At the DFT-PBEsol level, Ag1 F2 H1 in R-3m (+2% biaxial strain in the (0001) plane, other dimensions held) shows a mean NN distance of 1.482 Å, a distance from silver to the closest atom in its first coordination shell of 2.479 Å and a maximum first-shell Ag–neighbour separation r<sub>max</sub> of 2.479 Å.
According to DFT-HSE06, CaAuAs in P-6m2 has a density of states within about 0.2 eV of the Fermi energy of 0.176 states/eV per atom and a mean magnitude of the group velocity on the Fermi surface of 5.837 10⁵ m/s.
According to DFT-PBEsol, Cd3 Se3 Te2 Zn2 in Cm (-2.25% uniaxial strain along [100], other dimensions held) has a harmonic mean of the directional hole effective masses of 0.404 m_e, a strain energy of 4.144 meV atom⁻¹ and a tension-positive uniaxial stress of -2.010 GPa.
According to DFT-PBEsol, Ni3 Ta1 in Pm-3m (on the lattice of TaRh3) has a density of states within about 0.2 eV of the Fermi energy of 1.999 states/eV per atom, a mean magnitude of the group velocity on the Fermi surface of 1.123 10⁵ m/s, a spin polarisation of the electronic states near the Fermi level of 25.09 %, an elastic modulus C<sub>11</sub> of 111.0 GPa, an elastic modulus C<sub>12</sub> of 92.17 GPa and an elastic modulus C<sub>44</sub> of -9.29 GPa.